Computed values

## Ba₂CoTaO₆ (#139)
r2SCAN+U results
average electron effective mass: 3.90 m_0